{"compound": "Y2TaNbO8", "space_group": "C2", "method": "PW91", "theoretical bandgap energy [eV]": 3.52}
{"compound": "SnTiBa2O6", "space_group": "P4/mmm", "system": "+1% (001) biaxial strain", "method": "DFT-PBEsol", "strain energy [meV/atom]": 2.534, "average in-plane stress (σxx + σyy)/2 (tensile > 0) [GPa]": 3.109}
{"compound": "Ga5Al3Se8", "space_group": "P3m1", "system": "+1% biaxial strain in the (0001) plane", "method": "PBE+D3(BJ)", "theoretical bandgap energy [eV]": 0.94}
{"compound": "SnTiS2Se2", "system": "sheet", "method": "DFT-PBE", "N(EF) [states/eV per atom]": 0.217}
{"compound": "B1 ZnO", "method": "rigid-ion Morse (force field)", "energy per atom referenced to the P42/mnm structure [meV/atom]": -80.70}
{"compound": "ordered Hf0.5Ti0.5S2", "space_group": "P-3m1", "system": "under uniaxial strain of +1.2% in the [0001] direction", "method": "optB88-vdW", "remark": "without LO-TO splitting", "highest Γ-point phonon frequency [cm^-1]": 351}
{"compound": "CdMgZn2Te4", "space_group": "Pmm2", "system": "+4.5% uniaxial strain along [010], other dimensions held", "method": "DFT-PBE", "theoretical minimum direct band gap [eV]": 0.843}
{"compound": "MoWP2I2", "space_group": "P-6m2", "system": "P = 8 GPa", "method": "PBE+D3(BJ)", "atomic volume [Å³ per atom]": 18.0}
{"compound": "Ni6CSi2", "space_group": "P-62m", "method": "PET-OMat-S (machine-learned potential)", "enthalpy of formation [eV per atom]": -0.28}
{"compound": "TaSiGe2", "space_group": "R3m", "method": "PET-MAD-S 1.6 (machine-learned potential)", "elastic stiffness constant C11 [GPa]": 80.47, "elastic stiffness constant C12 [GPa]": 45.01, "elastic stiffness constant C13 [GPa]": 73.22, "elastic stiffness constant C33 [GPa]": 152.0, "elastic stiffness constant C44 [GPa]": -6.67}
{"compound": "ordered Mo0.75W0.25S2", "space_group": "Imm2", "method": "PBE+D3(BJ)", "remark": "doubtful", "me* [m0]": 0.57}
{"compound": "MoWO5", "space_group": "Amm2", "method": "PET-OMat-S (machine-learned potential)", "atomic volume [Å³ per atom]": 14.1}